| Compound | Space group | Functional | Formation energy [eV/atom] | observed |
|---|---|---|---|---|
| Y4GeTe4 | C2/m | r²SCAN+rVV10 | -1.58 | - |
| BiMg2O4 | Fd-3m | r²SCAN | -2.11 | - |
| SrHf(PO4)2 | C2/m | r²SCAN | -3.08 | - |
| IrS2 | Pnma | r²SCAN | -0.52 | formation enthalpy -138 kJ/mol |
| YbZn2 | Imma | r²SCAN | -0.39 | - |
| Sr3CrSn2O9 | C2/m | r²SCAN+U | -2.55 | - |
| In3SbS6 | P2_1/m | r²SCAN+rVV10 | -0.63 | - |
| BaGa2(P2O7)2 | P-1 | r²SCAN | -2.51 | - |